First-principles data

Compound & Case & Theory & Remark & Result \\
\hline
Ta(NMe2)5 adsorbed on hydroxylated anatase TiO2(001), with 4.7 terminal OH per nm² & non-dissociative adsorption, θ = 0.78 nm⁻² & r²SCAN+rVV10 & the gap nearly closes, so it's sensitive to the cell and method; the real surface's reconstruction is left out; at best metastable, as a reacted form is lower in r2SCAN+rVV10 & shortest nonbonded H···Ti distance between adsorbate H and surface Ti 3.24 Å; largest Δd(Ta-N) on adsorption 0.010 Å \\
SiHMe3 adsorbed on TiN(111), with a full layer of O in the places of the next N & non-dissociative adsorption, θ = 1.08 nm⁻² & r²SCAN+rVV10 & an idealized termination & shortest nonbonded H···Ti distance between adsorbate H and surface Ti 3.47 Å \\